Computed values

## bare Ru(0001) versus methylated amorphous SiO2 (a model of SiOCH), with 2.8 Si-CH3 and 1.4 OH per nm², initial uptake of bis(ethylcyclopentadienyl)ruthenium after the inhibitor (dimethylamino)trimethylsilane (100 Pa; a layer with a one-molecule gap in each cell wherever it stays, which leaves SiOCH with none), precursor at 10 Pa
transition-state theory on rev-vdW-DF2//r2SCAN+rVV10 (no better than guessing on published processes) results
remark: this method missed its lab check on sticking probabilities; first steps on ideal surfaces, not a film's selectivity; one patch of a glass that a learned potential made; the slab may have a lower form; this approach missed its lab check on selectivity; uptake on Ru(0001) may be too high; uptake on SiOCH may be too high
log10(R_Ru(0001)/R_SiOCH) for uptake at 250 °C: 17.8
log10(R_Ru(0001)/R_SiOCH) for uptake at 350 °C: 15.0